First-principles data

Crystal & Case & Functional & Remark & E$_{TS}$ relative to the gas-phase reactant [eV] \\
\hline
HCOOH* → HCOO* + H* on Mo(110) precovered with 6.2 O/nm² & 1.12 nm² cell & RPBE//rev-vdW-DF2 & the barrier may be too high, as the path starts above the reactants' lowest state; any barrier to entering the layer is left out & 0.12 \\
reaction Ru(PhEt)(chd)* → Ru(cyclo[CH2CHCHCHCHCH])(PhEt)* + H* on Ru(0001) precovered with 0.6 PhEt per nm² & 1.59 nm² cell, PhEt: ethylbenzene, chd: 1,3-cyclohexadiene & rev-vdW-DF2 & this method missed its lab check on clean surfaces' barriers; any barrier to entering the layer is left out & -0.61 \\